Calculated properties

Formula, System, Theory, Remark, Result
antiparallel bilayer of GaS on H-MoTe2 in AbA AccA stacking, "stacking notation starts at the bottom, capitals mark anions, common in-plane lattice imposed on the layers", optB86b-vdW, not checked against measurements; sensitive to the choice of valence shells, energy relative to AbA BaaB stacking 71.31 meV per unit cell; d_int (distance between the layers' facing atomic planes) 3.930 Å
an antiparallel bilayer of GaSe-type AlS on H-MoTe2 midway between AbA BaaB and AbA CbbC stacking, "sites lettered from the bottom, anions in capitals, strained to a common lattice", r2SCAN+rVV10, not checked against measurements, energy relative to AbA BaaB stacking 18.16 meV per unit cell; d_int (distance between the layers' facing atomic planes) 3.578 Å; electrostatic potential offset between vacuum plateaus (top minus bottom) 72.0 mV